| Compound | System | Method | Remark | Surface stress σs parallel to the 5.21 Å side of the cell (+ tensile, − compressive) [N/m] | Surface stress perpendicular to the 5.21 Å cell edge (tensile positive) [N/m] | Absolute off-diagonal component of the surface stress tensor, with one axis along the 5.21 Å cell edge [N/m] |
|---|---|---|---|---|---|---|
| freestanding Hf0.5Zr0.5O2 membrane with (-101) faces and 8 cation layers, derived from the monoclinic P21/c polymorph | alternating Hf and Zr planes, bare surfaces | r²SCAN+rVV10 | not checked against measurements | -3.57 | 1.73 | 0.02 |